When Ta diffusion along the Σ3 (111)[1-10] symmetric tilt grain boundary in fcc Rh is calculated with r²SCAN (remark: this method missed its lab check), the E_m of the Ta–vacancy complex on Rh sites, ∥ [1-10] is 1.95 eV and the E_m of the Ta–vacancy complex on Rh sites, ∥ [11-2] is 1.95 eV.